DFT results

Compound  Space group  Case  Theory  Remark  E(α = 1 μm⁻¹) [eV]
orthorhombic SrFe$_2$O$_4$  Pnma, orthorhombic  gap: HSE06, wavelength: 193, thickness: 500  r2SCAN+U with independent particles and HSE06's gap, where absorption reaches 1 per μm  0.33 eV above the gap  3.20